First-principles data

Calculations on SiH(NMe2)3 adsorbed on bare Pt(111) (not dissociated, surface concentration 0.94E14 cm-2) with r²SCAN+rVV10 (remark: at best metastable, as a reacted form is lower in r2SCAN+rVV10) yield a minimum H-Pt distance between adsorbate H and surface Pt of 1.64 angstrom, a maximum adsorption-induced Si–H bond length change of 0.170 angstrom, a maximum adsorption-induced Si–N bond length change of -0.027 angstrom and a maximum adsorption-induced C–H bond length change of 0.012 angstrom.